Task: estimate the the Bethe-Salpeter equation (on r2SCAN's bands) result for SbOF [P212121].
Answer: BSE-calculated electron–hole binding energy of the lowest-lying spin-singlet exciton 0.751 eV and exciton singlet–triplet splitting 548.6 meV